Computed values

crystal, symmetry, method, remark, bulk modulus [GPa]
InAlTe2, No. 140, GGA-PBEsol, -, 29
Li2TiF6, No. 162, PET-MAD-S 1.6+D3(BJ) (machine-learned potential), -, 68
Mg6RhAg, No. 139, GGA-PBEsol, -, 54
PbSn4S5, R-3m, MACE-MPA-0 (machine-learned potential), -, 55
ZrTa2MoSi2, No. 8, MACE-MPA-0 (machine-learned potential), -, 211
BaIrSiO6, No. 149, MACE-MPA-0 (machine-learned potential), -, 103
K3H2F, No. 71, SevenNet-l3i5 (machine-learned potential), -, 22
InAl3PSb3, No. 160, PET-OMat-S (machine-learned potential), -, 51
NbNi2, No. 139, MACE-MPA-0 (machine-learned potential), -, 187
RbNa5P2, No. 156, PET-OMat-S (machine-learned potential), -, 16
Ta2Pt2In, No. 139, GGA-PBEsol, -, 170
Cu2CrInO4, C2/m, r²SCAN, not the ground state, 155